[DFT-PBEsol] N2TaTi (Imm2, #44), biaxially strained by +1% in the (010) plane: density of states within about 0.2 eV of the Fermi level = 0.693 states/eV per atom, mean Fermi velocity = 2.401 10⁵ m/s, energy relative to the unstrained cell = 4.607 meV/atom, mean in-plane stress, positive in tension = 7.071 GPa
[LDA (VWN)] 2H-tantalum disulfide: density of states within about 0.2 eV of the Fermi level = 0.755 states/eV per atom
[DFT (LDA)] GeSb2Se4 (R-3m, #166) (remark: doubtful): density of states within about 0.2 eV of the Fermi level = 0.297 states/eV per atom
[DFT-PBE] Al3Au2In (Fmm2, #42): density of states within about 0.2 eV of the Fermi level = 0.353 states/eV per atom
[DFT (LDA)] Ge4TiV (F222, #22), +2% strain applied along the [010] axis: density of states within about 0.2 eV of the Fermi level = 0.479 states/eV per atom
[DFT-r2SCAN] CaGeHgSb2 (P-6m2, #187), biaxially strained by -0.8% in the (0001) plane: density of states within about 0.2 eV of the Fermi level = 0.570 states/eV per atom, energy relative to the unstrained cell = 0.748 meV/atom, mean in-plane stress, positive in tension = -0.472 GPa
[DFT-PBEsol] SnTi (P6_3/mmc, #194) (remark: doubtful): density of states within about 0.2 eV of the Fermi level = 1.020 states/eV per atom
[DFT-PBE] B2 CuTi, initialized in the CsCl-type phase: density of states within about 0.2 eV of the Fermi level = 1.836 states/eV per atom, mean Fermi velocity = 2.059 10⁵ m/s
[DFT-PBE] LiAg2Al2 (P4/nmm) (remark: doubtful): density of states within about 0.2 eV of the Fermi level = 0.453 states/eV per atom
[GFN1-xTB (tight binding)] NbS4W (P-6m2, #187), -1% strain applied along the [11-20] axis: density of states within about 0.2 eV of the Fermi level = 0.730 states/eV per atom, energy relative to the unstrained cell = 0.670 meV/atom, uniaxial stress, positive in tension = -1.475 GPa
[DFT (LDA)] AlCa3 (Fm-3m, #225): density of states within about 0.2 eV of the Fermi level = 0.738 states/eV per atom, mean Fermi velocity = 3.925 10⁵ m/s, shear modulus (Hill average) = 15.55 GPa, Young's modulus (Hill average) = 39.47 GPa, elastic constant C11 = 37.79 GPa, elastic constant C12 = 23.89 GPa
[DFT (LDA)] yttrium monochloride (R-3m, #166): density of states within about 0.2 eV of the Fermi level = 1.767 states/eV per atom, mean Fermi velocity = 0.895 10⁵ m/s
[DFT-PBEsol] MgSn3 (P6_3/mmc, #194), fixed ZnSn3 cell (remark: doubtful: the k-mesh, or the interpolation on it, may be too coarse): density of states within about 0.2 eV of the Fermi level = 0.524 states/eV per atom
[optB88-vdW] Co2Ni2PdPt3 (Pmm2, #25), biaxially strained by -1% in the (100) plane: density of states within about 0.2 eV of the Fermi level = 1.476 states/eV per atom, spin polarisation near the Fermi level = -66.92 %, largest spin moment on one atom = 1.861 μB
[DFT-r2SCAN] O6RuSr2Ti (I4/m, #87): density of states within about 0.2 eV of the Fermi level = 0.217 states/eV per atom, spin polarisation near the Fermi level = -100 %, largest spin moment on one atom = 1.468 μB
[rev-vdW-DF2] BePbSTe (R3m, #160), +1.2% strain applied along the [11-20] axis (remark: doubtful): density of states within about 0.2 eV of the Fermi level = 0.263 states/eV per atom
[DFT-PBEsol] antiperovskite AlCSc3: density of states within about 0.2 eV of the Fermi level = 0.224 states/eV per atom
[DFT-PBEsol] NbO6Pb2Ti (P4/mmm, #123): density of states within about 0.2 eV of the Fermi level = 0.273 states/eV per atom
[DFT-PBEsol] C15 Co2Sc: density of states within about 0.2 eV of the Fermi level = 1.210 states/eV per atom, spin polarisation near the Fermi level = -48.77 %, largest spin moment on one atom = 1.087 μB
[DFT-PBEsol] Ca2NbO6Ti (P4/mmm, #123), fixed Pb2TiNbO6 cell: density of states within about 0.2 eV of the Fermi level = 0.210 states/eV per atom
[DFT-PBE] Hf2Mo (P-3m1, #164), at 1 GPa: density of states within about 0.2 eV of the Fermi level = 1.114 states/eV per atom
[DFT-PBE] CuO2Sn (P4mm, #99): density of states within about 0.2 eV of the Fermi level = 0.424 states/eV per atom, mean Fermi velocity = 3.350 10⁵ m/s
[DFT-PBEsol] O6Pb2RuTi (I4/m, #87), -0.8% strain applied along the [001] axis: density of states within about 0.2 eV of the Fermi level = 0.322 states/eV per atom, spin polarisation near the Fermi level = -47.94 %, largest spin moment on one atom = 1.303 μB, energy relative to the unstrained cell = 0.614 meV/atom, uniaxial stress, positive in tension = -1.774 GPa
[DFT-PBEsol] AgF6Sn (P-1, #2), under biaxial strain of +3% in the (001) plane, other dimensions fixed: density of states within about 0.2 eV of the Fermi level = 0.703 states/eV per atom, energy relative to the unstrained cell = 6.047 meV/atom, mean in-plane stress, positive in tension = 1.984 GPa